Calculated properties

Rb3KZn2Pb2 (space group Pm) was studied in hybrid DFT (HSE06), where its ΔE_f equals -0.1 eV atom⁻¹.
Cs2CuAgO2 (space group Fmmm) was studied in hybrid DFT (HSE06), where its ΔE_f equals -0.9 eV atom⁻¹.
Cr1 Fe1 Pd3 Pt3 (space group Amm2, No. 38) was studied in DFT (r2SCAN), where its ΔE_f equals -0.2 eV atom⁻¹.
Ta5W6Mo (space group Immm) was studied in DFT-LDA (remark: doubtful: it includes the strain energy of another functional's geometry), where its ΔE_f equals -0.1 eV atom⁻¹.
Within DFT (PBEsol), As1 Co1 Ni1 (space group Pnma, No. 62) is found to have a ΔE_f of -0.3 eV atom⁻¹.
Ge1 Mn6 Nb4 Si1 (space group P-3m1, No. 164) was studied in DFT (PBEsol), where its ΔE_f equals -0.4 eV atom⁻¹.
Within r2SCAN+SOC, alpha-VIr is found to have a ΔE_f of -0.6 eV atom⁻¹.
Within DFT (r2SCAN), Ir1 Pt12 Rh2 (space group I4/m, No. 87) is found to have a ΔE_f of 0.0 eV atom⁻¹.
Au1 Cu6 Sn1 (space group P-6m2, No. 187) was studied in DFT (PBEsol), where its ΔE_f equals 0.0 eV atom⁻¹.
Mn6Co5Pt (space group Immm) was studied in hybrid DFT (HSE06) (remark: doubtful: it includes the strain energy of another functional's geometry), where its ΔE_f equals -0.1 eV atom⁻¹.
A sheet of HfSe5 (space group Cmcm) (1 layer) was studied in SCAN (remark: doubtful: it includes the strain energy of another functional's geometry), where its ΔE_f equals -0.7 eV atom⁻¹.
Within DFT (PBEsol), Y3Pd2Zn (space group P-3m1) is found to have a ΔE_f of -0.7 eV atom⁻¹.
S7 Se1 Ta4 (space group R3m, No. 160) was studied in DFT (r2SCAN) (remark: doubtful: it includes the strain energy of another functional's geometry), where its ΔE_f equals -1.1 eV atom⁻¹.
Al2 Pt1 Si1 Sr1 (space group I4mm, No. 107) was studied in PET-OMAD-S (machine-learned potential), where its ΔE_f equals -0.8 eV atom⁻¹.
Nb4 Si3 W1 (space group I4/mcm, No. 140) was studied in optB88-vdW (remark: doubtful: it includes the strain energy of another functional's geometry), where its ΔE_f equals -0.5 eV atom⁻¹.
Within DFT-LDA, Au1 Hf1 Nb1 (space group P4/nmm, No. 129) (remark: doubtful: it includes the strain energy of another functional's geometry) is found to have a ΔE_f of -0.4 eV atom⁻¹.
Within r2SCAN+D3(BJ)-ATM+SOC, HfNbTi3C5 (space group I4mm) (remark: doubtful: it includes the strain energy of another functional's geometry) is found to have a ΔE_f of -1.0 eV atom⁻¹.
Within hybrid DFT (HSE06), Ge6 Ir4 Y1 (space group I-42m, No. 121) (remark: doubtful: it includes the strain energy of another functional's geometry) is found to have a ΔE_f of -0.6 eV atom⁻¹.
Within DFT (PBEsol), alpha-CaH₂ is found to have a ΔE_f of -0.6 eV atom⁻¹. When it is measured, the formation enthalpy is -181.5 kJ/mol (single crystal, 298 K).
Cu1 S1 Sc1 Se2 Sr1 (space group Cmcm, No. 63) was studied in DFT (PBEsol), where its ΔE_f equals -1.6 eV atom⁻¹.
Pt3Al2 (space group P63/mmc) was studied in OFR2 (remark: doubtful: it includes the strain energy of another functional's geometry), where its ΔE_f equals -0.9 eV atom⁻¹.
Hg1 Mg1 S2 Se2 Zn2 (space group Cm, No. 8) was studied in SevenNet-l3i5 (machine-learned potential), where its ΔE_f equals -0.7 eV atom⁻¹.
Within PET-OMat-S (machine-learned potential), Cu1 Ni1 (space group C2/m, No. 12) is found to have a ΔE_f of 0.0 eV atom⁻¹.
Hf1 Mo1 N4 Ti2 (space group P2/m, No. 10) was studied in SOGGA, where its ΔE_f equals -1.5 eV atom⁻¹.
Ba3Hf2ZrP6 (space group C2/m) was studied in PET-OMat-S (machine-learned potential), where its ΔE_f equals -1.1 eV atom⁻¹.
La2AgSi2 (space group C2/m) was studied in DFT (PBEsol), where its ΔE_f equals -0.6 eV atom⁻¹.
Within HSE06+D3(BJ), a sheet of ZrTiSe2Te2 (space group P2/m) (1 layer) (remark: doubtful: it includes the strain energy of another functional's geometry) is found to have a ΔE_f of -1.0 eV atom⁻¹.
Al1 Mo2 W1 (space group P4₂/mmc, No. 131) was studied in vdW-DF2, where its ΔE_f equals -0.2 eV atom⁻¹.
Co4 Ge1 La2 N2 Si1 (space group Amm2, No. 38) was studied in DFT (r2SCAN), where its ΔE_f equals -0.7 eV atom⁻¹.
Within BEEF-vdW, O7 Sc1 Ti2 Y1 (space group C2, No. 5) (remark: doubtful: it includes the strain energy of another functional's geometry) is found to have a ΔE_f of -3.4 eV atom⁻¹.
Within DFT (r2SCAN), Cr8 V1 (space group I4/mmm, No. 139) (remark: doubtful: a missing or small moment may come from starting with too little spin, or none) is found to have a ΔE_f of 0.2 eV atom⁻¹.
Au1 Pt1 Sn2 Sr1 (space group P4/nmm, No. 129) was studied in BLYP (remark: doubtful: it includes the strain energy of another functional's geometry), where its ΔE_f equals -0.6 eV atom⁻¹.